Relaxed structures from a DFT study of an As vacancy near the interface of HfO2 on GaAs(110)

They can include metastable forms and reference structures, such as a clean host or a free molecule. Learned potentials proposed many of the starting structures, and made any amorphous part.

A periodic cell (As48Ga48H4Hf39O78), relaxed in r2SCAN:
217
Lattice="11.3358 0 0 0 12.0234 0 -0.0142 0.5917 27.5038" pbc="T T T"
As 7.056 0.141 0.008
Ga 8.209 2.308 0.095
As 1.262 0.128 0.302
As 6.899 4.41 0.282
Ga 2.852 2.068 0.435
As 1.351 4.062 0.435
Ga 8.7 10.404 0.484
Ga 8.52 6.184 0.629
Ga 2.663 10.17 0.58
As 1.279 8.11 0.708
As 7.353 8.338 0.653
Ga 2.628 6.068 0.798
Ga 5.864 0.199 2.218
As 9.832 2.191 2.194
Ga 0.035 0.242 2.405
As 4.318 2.13 2.421
Ga 5.675 4.19 2.417
As 4.328 10.249 2.373
Ga 0.001 4.093 2.461
As 4.33 6.223 2.503
Ga 5.721 8.248 2.512
As 9.976 6.147 2.561
As 9.976 10.263 2.558
Ga 11.272 8.213 2.705
Ga 8.54 2.157 4.307
As 1.459 0.208 4.431
As 7.104 0.168 4.375
As 1.491 4.149 4.422
As 7.101 4.147 4.426
Ga 2.897 10.236 4.412
Ga 2.947 2.156 4.455
Ga 8.502 6.15 4.507
Ga 2.882 6.184 4.499
As 7.131 8.192 4.507
Ga 8.523 10.22 4.514
As 1.492 8.206 4.563
As 9.956 2.166 6.344
Ga 5.727 0.157 6.411
Ga 0.062 4.157 6.416
As 4.29 10.19 6.44
Ga 0.051 0.174 6.459
As 4.309 2.151 6.489
Ga 5.718 4.154 6.462
As 4.312 6.166 6.501
As 9.969 6.162 6.471
Ga 0.049 8.175 6.545
Ga 5.71 8.186 6.497
As 9.977 10.183 6.497
Ga 8.554 2.153 8.365
As 1.496 4.157 8.408
As 7.152 12.155 8.42
Ga 2.886 2.135 8.488
As 7.129 4.151 8.472
Ga 2.909 6.158 8.52
Ga 8.555 6.155 8.473
As 1.488 8.15 8.529
As 7.134 8.171 8.5
Ga 2.872 10.182 8.453
Ga 8.585 10.157 8.515
As 1.45 12.175 8.493
As 10.026 2.153 10.334
Ga 0.125 4.146 10.412
Ga 5.713 12.145 10.412
As 4.282 2.113 10.505
Ga 5.667 4.135 10.468
As 9.983 6.125 10.466
Ga 5.68 8.198 10.485
As 10.062 10.111 10.512
As 4.236 10.177 10.477
As 4.299 6.166 10.559
Ga 0.117 8.09 10.565
Ga 0.078 12.166 10.553
Ga 8.543 2.198 12.24
Ga 8.401 6.173 12.337
As 7.31 12.118 12.293
As 1.569 4.1 12.4
As 7.089 4.12 12.456
As 7.068 8.2 12.487
Ga 8.634 10.081 12.483
Ga 2.809 10.165 12.514
Ga 2.991 2.057 12.621
As 1.519 8.06 12.622
Ga 3.03 6.067 12.709
As 1.426 12.177 12.651
As 10.025 2.27 14.179
Ga 11.298 4.439 14.182
Ga 5.852 11.939 14.153
As 9.669 6.245 14.376
Ga 11.205 8.181 14.442
Ga 5.666 8.204 14.533
As 4.192 10.163 14.456
As 4.433 1.918 14.617
Ga 5.781 3.97 14.56
Ga 11.19 12.214 14.629
As 9.837 10.184 14.672
As 4.442 6.061 14.798
H 8.975 2.242 15.27
O 1.111 5.008 15.46
H 6.535 8.61 15.818
O 6.574 11.454 15.896
O 7.152 3.778 16.077
O 0.372 7.993 16.337
O 0.136 0.748 16.502
Hf 8.372 5.333 16.566
Hf 4.424 11.836 16.74
Hf 1.576 6.233 16.828
O 9.762 4.047 16.89
O 6.557 6.203 17.329
O 8.396 8.512 17.294
Hf 10.335 9.213 17.346
Hf 7.275 10.361 17.399
O 3.05 1.15 17.458
O 3.195 7.444 17.534
O 2.711 10.712 17.495
O 5.632 1.128 17.596
Hf 10.541 2.393 17.581
O 2.908 4.855 17.633
Hf 6.782 2.602 17.767
O 5.227 10.227 17.814
O 9.187 10.926 17.763
O 5.095 3.786 17.863
Hf 4.637 5.876 17.937
O 8.68 1.706 18.061
Hf 1.32 12.188 18.078
O 1.145 2.535 18.222
O 0.456 5.639 18.257
Hf 3.233 2.988 18.384
O 8.832 6.023 18.448
Hf 3.562 9.194 18.482
O 0.23 10.365 18.557
Hf 7.356 7.425 18.802
O 10.512 8.041 19.05
O 10.913 0.968 19.172
O 5.182 7.616 19.157
O 7.138 11.706 19.229
O 7.273 9.295 19.436
Hf 9.125 12.074 19.469
Hf 10.546 6.036 19.641
O 7.098 3.281 19.713
O 10.426 3.556 19.696
O 2.08 9.023 19.901
O 1.956 0.714 19.997
O 4.88 5.214 19.992
O 4.342 2.17 20.067
O 2.284 3.785 20.064
O 4.097 10.408 20.22
Hf 0.721 2.474 20.414
Hf 0.074 9.276 20.365
Hf 6.155 10.533 20.569
O 7.241 6.907 20.769
Hf 8.758 3.483 20.918
O 9.967 10.702 20.907
O 8.788 1.364 21.031
Hf 5.488 3.494 21.013
O 9.319 5.403 21.149
O 0.621 6.44 21.09
Hf 5.223 6.826 21.195
Hf 3.463 0.634 21.269
O 3.266 7.106 21.456
O 5.422 12.194 21.546
Hf 2.246 5.207 21.553
O 10.014 8.142 21.65
Hf 3.071 9.203 21.747
O 5.264 8.867 21.812
O 0.143 1.346 22.069
O 0.883 3.755 22.12
O 7.192 4.398 22.13
O 1.07 9.027 22.236
O 7.46 10.847 22.24
O 4.068 4.319 22.291
O 2.871 1.913 22.624
Hf 8.131 6.34 22.567
O 3.063 11.101 22.598
O 5.912 2.361 22.744
Hf 9.169 9.673 22.686
Hf 9.668 0.983 22.86
O 9.32 3.09 22.856
Hf 0.179 7.316 23.049
O 5.863 6.559 23.141
O 7.728 8.335 23.294
O 1.768 5.96 23.384
Hf 6.25 12.309 23.356
O 9.96 6.114 23.568
Hf 0.942 2.481 23.742
O 10.028 11.209 23.745
Hf 5.781 8.692 23.858
O 3.516 8.831 23.918
O 7.896 1.173 24.02
Hf 4.208 3.089 24.002
Hf 7.575 3.23 23.998
O 10.207 8.666 24.165
O 5.523 10.646 24.262
O 4.606 0.998 24.497
O 7.792 5.386 24.472
O 10.703 1.507 24.611
Hf 3.414 11.446 24.575
O 1.712 12.495 24.677
O 3.995 5.095 24.808
O 2.403 3.27 24.864
O 0.164 4.288 24.881
O 5.916 3.593 25.032
Hf 5.81 5.745 25.186
O 0.853 7.335 25.159
Hf 9.789 5.142 25.339
Hf 2.015 5.313 25.283
O 0.943 9.927 25.318
Hf 11.294 11.723 25.388
O 5.693 7.687 25.529
Hf 2.536 8.586 25.648
O 8.8 3.421 25.77
Hf 10.705 8.625 26.056
O 3.417 10.345 26.306
O 3.097 6.829 26.417
O 9.731 6.818 26.548
O 9.998 10.492 26.582
H 3.897 2.626 26.785
H 6.432 8.882 26.964

A periodic cell (As95Ga96H8Hf78O156, charge +3), relaxed in HSE06:
433
Lattice="11.3358 12.0234 0 -11.3358 12.0234 0 -0.0142 0.5917 27.5038" pbc="T T T"
Ga -3.128 14.285 0.117
Ga 8.206 14.287 0.115
As -10.091 12.129 0.298
As 1.246 12.126 0.308
As -4.434 16.389 0.288
As 6.899 16.39 0.292
As 1.313 4.036 0.427
Ga -8.514 14.069 0.425
Ga 2.826 14.068 0.436
As 1.315 16.06 0.439
Ga -2.648 10.368 0.478
Ga 8.688 10.374 0.467
Ga -2.839 6.162 0.63
As 7.33 8.318 0.645
Ga -8.679 10.156 0.575
Ga 2.658 10.151 0.573
Ga -2.838 18.189 0.626
As 1.297 8.072 0.724
As -4.007 8.315 0.653
As 1.289 20.104 0.721
Ga 2.626 6.015 0.793
Ga 2.619 18.047 0.803
As -1.53 2.175 2.189
Ga -5.496 12.211 2.192
Ga 5.838 12.213 2.189
As -1.528 14.197 2.198
Ga 0.006 0.229 2.39
Ga -0.043 4.087 2.448
As -7.029 10.245 2.372
As 4.305 10.246 2.371
Ga 0.01 12.251 2.403
As -7.043 14.144 2.404
As 4.29 14.143 2.416
Ga -5.684 16.197 2.405
Ga 5.648 16.196 2.41
As 4.319 6.21 2.495
Ga -5.645 8.24 2.5
Ga 5.693 8.245 2.493
Ga -0.04 16.109 2.46
As 4.313 18.232 2.503
As -1.385 22.275 2.544
As -1.391 6.141 2.562
As -1.382 10.249 2.553
As -1.389 18.164 2.558
Ga -0.091 8.2 2.697
Ga -0.095 20.227 2.696
As -4.264 12.198 4.347
As 7.069 12.2 4.343
Ga -2.829 14.183 4.302
Ga 8.502 14.185 4.29
As 1.457 4.162 4.393
Ga -8.479 10.245 4.389
Ga 2.86 10.248 4.393
As -9.912 12.242 4.413
As 1.422 12.243 4.427
Ga -8.433 14.19 4.417
Ga 2.909 14.188 4.44
As -4.26 16.177 4.411
As 1.454 16.18 4.407
As 7.069 16.176 4.417
Ga -2.876 6.158 4.497
Ga 2.848 6.194 4.466
As -4.241 8.2 4.496
As 1.464 8.217 4.549
As 7.099 8.203 4.487
Ga -2.85 10.223 4.496
Ga 8.486 10.229 4.489
Ga -2.872 18.186 4.493
Ga 2.846 18.211 4.478
As 1.463 20.237 4.546
As -1.419 2.191 6.325
As -1.419 14.211 6.343
Ga 0.004 0.197 6.422
Ga 0.012 4.183 6.368
As -7.092 10.214 6.42
As 4.244 10.22 6.422
Ga -5.658 12.197 6.358
Ga 0.013 12.22 6.448
Ga 5.679 12.206 6.359
As -7.062 14.202 6.444
Ga -5.66 16.207 6.421
Ga 0.02 16.203 6.391
Ga 5.672 16.196 6.435
As -1.409 6.19 6.457
As 4.275 6.195 6.465
Ga -5.681 8.205 6.465
Ga 0.006 8.201 6.515
Ga 5.663 8.22 6.457
As -1.398 10.21 6.478
As 4.263 14.198 6.472
As -1.405 18.209 6.453
As 4.266 18.208 6.48
Ga 0.007 20.223 6.51
As -1.396 22.231 6.471
Ga 8.497 14.216 8.328
As 1.444 4.209 8.364
Ga -2.85 6.198 8.436
Ga -8.52 10.213 8.417
Ga 2.831 10.229 8.434
As -4.229 12.193 8.36
As 7.103 12.198 8.357
Ga -8.52 14.202 8.399
Ga -2.83 14.212 8.353
As -4.248 16.215 8.433
As 1.443 16.211 8.384
As 7.078 16.213 8.445
Ga -2.832 18.23 8.438
Ga 2.851 6.212 8.453
As -4.253 8.218 8.462
As 1.439 8.201 8.501
As 7.093 8.221 8.452
Ga -2.798 10.192 8.48
Ga 8.534 10.207 8.47
As -9.937 12.212 8.47
As 1.401 12.217 8.49
Ga 2.842 14.196 8.468
Ga 2.856 18.213 8.485
As 1.439 20.21 8.498
As -1.381 2.224 10.319
Ga -0.007 4.246 10.302
Ga -5.669 12.151 10.321
Ga 5.675 12.212 10.337
As -1.384 14.221 10.35
As -1.446 6.218 10.443
Ga -5.682 8.218 10.447
Ga 5.66 8.284 10.43
As -7.058 14.192 10.421
Ga 0.056 16.22 10.37
Ga 5.625 16.203 10.434
Ga -5.728 16.271 10.387
As -1.401 18.206 10.426
As 4.258 6.263 10.48
Ga 0.06 8.149 10.52
As -7.142 10.204 10.451
As -1.326 10.171 10.478
As 4.194 10.245 10.462
Ga 0.034 12.22 10.548
As 4.232 14.19 10.486
As 4.256 18.235 10.511
Ga 0.052 20.178 10.509
As -1.357 22.184 10.491
Ga -0.026 24.234 10.485
Ga -8.834 14.178 12.043
As -4.06 12.189 12.199
As 7.278 12.208 12.208
Ga 8.486 14.326 12.242
As 1.459 4.293 12.296
Ga -2.785 14.305 12.323
As 1.525 16.2 12.325
Ga -2.912 18.295 12.334
Ga -2.96 6.213 12.373
As 7.03 8.263 12.439
Ga -8.618 10.195 12.428
As -4.274 16.219 12.36
As 7.01 16.23 12.445
As -4.319 8.251 12.47
Ga -2.703 10.102 12.471
Ga 2.74 10.231 12.481
Ga 8.578 10.154 12.49
Ga 3.002 6.217 12.591
As 1.439 8.143 12.579
Ga 2.916 14.161 12.59
Ga 2.973 18.17 12.626
As 1.439 20.136 12.558
As -10.034 12.196 12.653
As 1.361 12.246 12.654
Ga -5.425 11.355 13.899
Ga 5.688 12.135 13.948
Ga 0.01 16.561 14.144
As -1.321 2.387 14.194
Ga -0.018 4.539 14.19
As -1.286 14.392 14.243
As -1.681 6.268 14.427
Ga -0.165 8.213 14.444
As 4.148 10.274 14.405
As -1.665 18.288 14.405
Ga -0.149 20.237 14.429
Ga -5.703 8.148 14.533
Ga 5.684 8.364 14.5
As -7.349 10.158 14.492
Ga 5.697 16.169 14.545
Ga -5.288 16.778 14.458
As 4.335 14.095 14.582
As 4.275 6.289 14.739
As -1.559 10.223 14.685
Ga -0.195 12.242 14.653
Ga 11.045 12.263 14.674
As -1.554 22.223 14.679
As 4.258 18.172 14.755
H -2.335 14.468 15.33
H 8.978 14.501 15.292
O 1.226 5.148 15.375
O 1.166 17.109 15.432
O -4.967 11.689 15.634
O 6.479 11.689 15.609
H 6.63 8.482 15.737
H -4.793 8.55 15.743
O -4.255 16.24 15.904
O 7.009 16.155 15.977
O 0.396 8.042 16.328
O 0.411 20.061 16.312
O 0.062 0.744 16.515
O 0.093 12.767 16.522
Hf 4.366 11.944 16.637
Hf -6.914 11.842 16.724
Hf -3.025 5.62 16.757
Hf -2.937 17.718 16.804
Hf 1.552 6.274 16.863
Hf 1.552 18.281 16.857
O -2.685 7.913 17.226
O -2.651 19.907 17.235
O -2.302 3.815 17.331
O -8.232 13.276 17.254
O -2.297 15.871 17.35
O -4.817 6.32 17.441
Hf -1.097 9.066 17.365
Hf 7.226 11.604 17.399
Hf -4.023 11.693 17.417
O -5.47 13.259 17.425
O -4.78 18.32 17.444
Hf -1.075 21.102 17.358
O -8.549 10.774 17.548
O 2.732 10.768 17.499
O 3.076 13.228 17.484
O 5.859 13.218 17.481
O 3.232 7.489 17.628
O -2.82 13.386 17.605
Hf 6.919 14.89 17.647
Hf -4.4 14.95 17.605
Hf -0.957 2.349 17.685
O 2.894 4.926 17.703
O 8.54 13.332 17.724
Hf -0.929 14.397 17.676
O 2.88 16.947 17.727
O 3.227 19.504 17.658
O 5.367 10.514 17.769
O -2.324 10.697 17.81
O 8.981 10.656 17.826
O -6.246 15.824 17.775
O -5.927 10.527 17.874
O 5.088 15.817 17.872
O 0.195 5.514 18.015
Hf 4.649 5.949 18.02
Hf -10.031 12.215 18.037
O 0.173 17.571 18.032
Hf 4.635 17.956 18.043
Hf 1.298 12.21 18.077
O 1.102 2.457 18.187
O 1.08 14.505 18.219
Hf -8.129 15.044 18.363
Hf 3.206 15.05 18.41
Hf 3.703 9.302 18.492
Hf -7.634 9.257 18.551
O -2.626 5.965 18.747
O 0.045 10.429 18.723
O 0.103 22.458 18.652
O -2.612 18.013 18.803
Hf -3.917 7.582 18.944
Hf -3.929 19.608 18.971
O -0.496 0.938 19.138
O -0.694 7.931 19.058
O -0.538 12.97 19.12
O -0.668 19.983 19.064
O 5.272 7.748 19.229
O -6.061 7.778 19.246
O -4.038 11.807 19.468
O 7.245 11.788 19.497
Hf -0.791 5.921 19.644
Hf 9.317 11.727 19.607
O -4.177 15.241 19.639
O -0.907 3.458 19.672
Hf -1.959 11.669 19.653
O 7.154 15.245 19.676
O -0.913 15.488 19.687
Hf -0.775 17.978 19.682
O 2.159 9.074 19.874
O -3.622 9.3 19.863
O 7.686 9.286 19.899
O -9.346 12.726 19.929
O 2.162 21.089 19.892
O 2.256 3.757 20.036
O 1.93 12.723 19.997
O -6.984 14.172 19.993
O -6.389 17.244 19.954
O 4.925 17.266 20
O 4.34 14.176 20.057
O 2.25 15.786 20.069
O 4.217 10.355 20.227
O -7.13 10.357 20.258
Hf 0.74 2.408 20.441
Hf 0.177 9.129 20.403
Hf 0.172 21.205 20.393
Hf 0.725 14.447 20.468
Hf -5.048 10.48 20.638
Hf 6.279 10.484 20.679
O -4.082 6.841 20.84
O -4.101 18.851 20.849
Hf -2.557 3.4 20.944
Hf -2.561 15.418 20.941
O 0.671 6.387 21.023
O -2.378 13.264 20.983
O 8.941 13.284 20.974
Hf -5.804 15.466 20.962
Hf 5.531 15.477 20.995
O -1.173 10.586 21.13
O 0.687 18.403 21.06
O -1.209 22.639 21.075
O -1.928 5.29 21.225
Hf -7.824 12.61 21.237
O -1.927 17.306 21.244
Hf 5.248 6.762 21.288
Hf 3.491 12.619 21.262
Hf 5.268 18.826 21.291
O 3.287 7.056 21.437
O 3.301 19.096 21.473
Hf 2.254 5.162 21.559
O -5.885 12.125 21.575
O 5.422 12.108 21.631
Hf 2.278 17.186 21.593
O -1.281 8.04 21.702
O -1.263 20.08 21.676
Hf -8.204 9.166 21.79
Hf 3.135 9.157 21.758
O -6.029 8.83 21.893
O 5.289 8.802 21.885
O 0.174 1.28 22.078
O 0.893 3.691 22.104
O 0.167 13.313 22.104
O 0.905 15.717 22.136
O -4.12 16.352 22.107
O 7.226 16.359 22.124
O 1.155 8.898 22.245
O -7.208 16.33 22.218
O 1.144 20.95 22.245
O -3.805 10.842 22.324
O 4.118 16.305 22.263
O 7.531 10.851 22.355
Hf -3.154 6.262 22.598
O -8.268 11.081 22.572
O 3.055 11.058 22.57
O -8.43 13.908 22.552
O 2.898 13.893 22.603
Hf -3.166 18.277 22.6
O -5.411 14.341 22.701
O 5.932 14.341 22.727
Hf -2.136 21.599 22.743
Hf -2.133 9.571 22.769
O -2.015 2.988 22.858
Hf -1.662 12.923 22.893
Hf 9.673 12.92 22.873
O -2.027 15.01 22.859
Hf 0.198 7.241 23.083
Hf 0.201 19.274 23.079
O -5.449 6.509 23.197
O -5.455 18.522 23.197
O -3.586 20.286 23.335
O 1.773 5.886 23.376
O -3.585 8.265 23.359
Hf -5.078 12.273 23.391
Hf 6.259 12.274 23.425
O 1.781 17.924 23.4
O -1.347 6.045 23.627
O -1.351 18.086 23.63
Hf 0.95 2.413 23.746
O -1.32 11.144 23.824
Hf 0.956 14.432 23.77
O -1.302 23.166 23.793
Hf 5.809 8.644 23.921
Hf -5.521 8.654 23.931
O 3.537 8.825 23.949
Hf -7.108 15.071 23.948
O -7.8 8.846 23.955
O -3.433 13.157 24.046
O 7.918 13.16 24.048
Hf 4.23 15.061 23.988
Hf -3.736 15.203 24.029
Hf 7.607 15.205 24.028
O -1.069 8.593 24.195
O -1.079 20.627 24.182
O -5.793 10.612 24.298
O 5.535 10.599 24.303
O -3.519 5.319 24.492
O -6.743 12.984 24.468
O 4.593 12.974 24.5
O -3.526 17.337 24.487
O -0.617 1.444 24.605
Hf -7.916 11.389 24.569
Hf 3.416 11.376 24.565
O -0.618 13.466 24.628
O -9.614 12.444 24.663
O 1.719 12.434 24.679
O 2.43 3.216 24.82
O 4.006 5.041 24.776
O 4.012 17.061 24.808
O 0.187 4.22 24.894
O 2.428 15.244 24.851
O 0.184 16.253 24.906
O -5.422 15.555 25.011
O 5.928 15.558 25.027
O 0.888 7.269 25.173
Hf -5.524 17.7 25.213
Hf 5.821 17.703 25.217
O 0.881 19.31 25.175
Hf 2.033 5.247 25.287
O 0.959 9.867 25.346
Hf 2.034 17.275 25.305
O 0.959 21.9 25.339
Hf -1.513 5.085 25.392
Hf -0.028 11.662 25.418
Hf -1.518 17.113 25.388
Hf -0.029 23.691 25.4
O -5.648 7.621 25.571
O 5.696 7.617 25.566
Hf 2.552 8.533 25.678
Hf 2.546 20.567 25.686
O -2.515 3.373 25.796
O -2.523 15.396 25.792
Hf -0.599 8.569 26.105
Hf -0.606 20.599 26.09
O -7.919 10.32 26.318
O 3.416 10.31 26.315
O 3.115 6.76 26.421
O 3.104 18.796 26.429
O -1.598 6.782 26.577
O -1.325 10.42 26.612
O -1.602 18.811 26.571
O -1.329 22.457 26.595
H -7.459 14.642 26.782
H 3.883 14.637 26.794
H -4.924 8.858 26.964
H 6.414 8.857 26.956
As -4.307 12.725 27.501
As 7.026 12.728 27.495
